| crystal | space group | system | method | energy relative to the unstrained structure [meV per atom] | σ (uniaxial, tension positive) [GPa] |
|---|---|---|---|---|---|
| 3R graphite (carbon) | - | [11-20] axis strained by +1.5%, remaining dimensions unchanged | r2SCAN+rVV10 | 6.452 | 15.86 |
| HfNbS3Te | P3m1 | +0.75% [1-100] uniaxial strain | r2SCAN+rVV10 | 0.456 | 0.912 |